{"compound": "ZnF_ads + H_ads → Zn_ads + HF_ads on the (111) surface of iridium", "method": "optB88-vdW//rev-vdW-DF2", "remark": "the same calculation in rev-vdW-DF2 missed its lab check; the saddle is only one stage's, and another may be higher; DFT didn't follow the whole path; the top lies below the separated reactants or products", "reaction barrier referenced to the separately adsorbed reactants [eV]": 0.79}
{"compound": "a-InGaZnO₄ at a low density of 5.53 g/cm³", "system": "Zn atom (bonded to 4 O at 1.93 to 2.01 Å), quenched, defect-free, sample ID 4", "method": "LAK on r2SCAN geometries", "remark": "such values missed their lab check; a learned potential made the glass", "nuclear quadrupole coupling constant C_Q of ⁶⁷Zn [MHz]": -17.5}